DFT results

ωB97X-D3(BJ) run on transition state for the gas-phase ligand-exchange reaction GeH(CH₂CH₃)₃ + Zn(C₂H₅)₂ → Ge(CH₂CH₃)₄ + ZnH(C₂H₅), singlet PES finished: forming Zn–H bond length = 1.65 Å, MBO of the forming Zn–H bond = 0.66